Crystal & Space group & Method & Result \\
\hline
FrPbI$_2$Br & P4/mmm & r2SCAN+rVV10 & ab-plane hole mass 0.15 m0; effective hole mass along the crystallographic c axis 0.20 m0 \\
C14 MoBe2 & P63/mmc & r²SCAN & average volume per atom 10.4 Å3/atom \\
Na$_3$CoF$_7$ & Cm & r2SCAN+U shifted to the HSE06 gap & n$_∞$ 1.63; high-frequency relative permittivity 2.65; optical anisotropy Δn in the long-wavelength limit 0.187; birefringence value (Δn) at λ = 589 nm 2.473; direct absorption onset at α = 1 μm⁻¹ 2.08 eV; calculated energy difference ΔE (absorption onset minus band gap) 0.01 eV \\
Fe$_3$Co$_4$ & R$\bar{3}$m & r²SCAN & ħω_p 6.50 eV; root mean square (RMS) electron velocity on the Fermi surface 5.20 ×10⁵ m/s; product of electrical resistivity ρ and carrier mean free path λ 8.69 ×10⁻¹⁶ Ω m²; minimum unscreened plasma frequency 6.30 eV; maximum Drude plasma frequency 6.60 eV; product of bulk resistivity and mean free path (ρ$_{0λ}$) along the optimal axis 8.32 ×10⁻¹⁶ Ω m² \\
Zr$_4$NbC$_4$ & I4/m & r²SCAN & mean imaginary dielectric constant ε₂ due to interband transitions at wavelengths of 800 to 2500 nm 24 \\
Pd4PtAu3 & I4/mmm & r²SCAN & magnitude of the Pd spin magnetic moment with spin-orbit coupling 0.08 μB; magnitude of the Pt spin magnetic moment with spin-orbit coupling 0.15 μB; spin contribution to the total magnetic moment with SOC 0.46 μB per formula unit \\
VRu$_3$ & P6$_3$/mmc & r²SCAN & dip position in the reflection spectrum 720 nm; reflectance at the dip 64 % \\
ScMnRu & Imma & r²SCAN & V$_{zz}$ at the Sc nucleus -0.60 ×10²¹ V/m²; asymmetry parameter of the electric field gradient at Sc 0.27; Sc quadrupolar coupling constant C$_Q$ (absolute value) 3.21 MHz; highest-frequency Sc NQR line 0.682 MHz; V$_{zz}$ at the Mn nucleus -5.37 ×10²¹ V/m²; asymmetry parameter of the electric field gradient at Mn 0.54 \\
Sc$_2$Mn$_{12}$P$_7$ & P$\bar{6}$ & r²SCAN & avg. Bader charge (Sc) 1.60 e; avg. Bader charge (Mn) 0.53 e; avg. Bader charge (P) -1.37 e \\
La$_6$CTe$_5$ & C2/m & r2SCAN+rVV10 & nearest-neighbour La–C distance 2.75 Å; nearest-neighbour La–Te distance 3.19 Å \\
Y$_3$Ni$_4$Zn$_2$ & C2/m & r²SCAN & compression modulus 100 GPa \\
C$_{10}$H$_{15}$As$_5$Cu$_2$FeI$_2$ & P$\bar{1}$ & r2SCAN+rVV10 & CBM effective mass 9.50 m0 \\